When rhombohedral MnTiO<sub>3</sub>(0001)/rhombohedral TlBiTe<sub>2</sub>(0001) is calculated with r2SCAN+rVV10, the work of interfacial separation is 0.453 J/m2, the minimum atom–atom distance between film and substrate is 2.61 Å and the interfacial dipole shift is 0.198 eV.

We ran r2SCAN+rVV10 on cubic CoGa(110)/α-W(110) and found that its work of interfacial separation is 4.56 J/m2, its minimum atom–atom distance between film and substrate is 2.57 Å and its contact potential difference is -0.0158 eV.